r2SCAN+U predicts that NiAgBaF6 in C2 has an E_hull of 63 meV/atom and a calculated density of 4.64 g/cc.
r²SCAN gives FeSr2N2 in P-1 an E_hull of 12 meV/atom, an atomisation energy per atom of 4.31 eV/atom and a calculated density of 4.65 g/cc.